Calculated properties

compound  space group  case  method  remark  result
β-Ni₂P₂O₇  -  neutral O vacancy (VO) (site 3 of 3), calculated in a cell of 33 atoms  N12  not the ground state  total spin moment ms of the cell 12 μ_B; max. atomic spin moment ms 1.595 μ_B
ScAgZn₂  Fm3̄m  (1 1 0) surface, 9.0 Å thin film  LDA  doubtful: it includes the strain energy of another functional's geometry  surface energy σ 1.56 J/m^2